Simulation summary

Hf3Ba4O10 (No. 139), at 4 GPa by PBEsol -> wavenumber of the lowest-lying optical phonon at the Brillouin zone centre (negative if imaginary) 50.53 cm⁻¹, direction-averaged optical dielectric constant 4.643, orientationally averaged refractive index in the long-wavelength limit 2.155, Δn (ne − no) 0.013
LiK2P (No. 160) by PET-OMat-S (machine-learned potential) (remark: doubtful: it relaxed to a cell whose proportions differ from the given one's by over 8%) -> wavenumber of the lowest-lying optical phonon at the Brillouin zone centre (negative if imaginary) 103.5 cm⁻¹
Al4SbAs3 (P21) by PBEsol -> wavenumber of the lowest-lying optical phonon at the Brillouin zone centre (negative if imaginary) 69.56 cm⁻¹
GaBP2 (No. 156), +3% biaxial strain in the (0001) plane, other dimensions held by HSE06 -> wavenumber of the lowest-lying optical phonon at the Brillouin zone centre (negative if imaginary) 76.11 cm⁻¹
Ta2O5 (No. 65), at 4.5 GPa by PBEsol -> wavenumber of the lowest-lying optical phonon at the Brillouin zone centre (negative if imaginary) -25.78 cm⁻¹
orthorhombic WP2 by r²SCAN -> wavenumber of the lowest-lying optical phonon at the Brillouin zone centre (negative if imaginary) 162.7 cm⁻¹
CdZn4Te5 (I-4m2) by PBEsol -> wavenumber of the lowest-lying optical phonon at the Brillouin zone centre (negative if imaginary) 34.28 cm⁻¹, direction-averaged lattice contribution to the thermal conductivity at 300 K 7.182 W m-1 K-1, basal-plane (⊥ c) lattice thermal conductivity at T = 300 K 8.112 W m-1 K-1, directionally averaged lattice thermal conductivity at 300 K without isotope scattering 7.357 W m-1 K-1
AgAuPtY (No. 119) by r²SCAN -> wavenumber of the lowest-lying optical phonon at the Brillouin zone centre (negative if imaginary) 87.18 cm⁻¹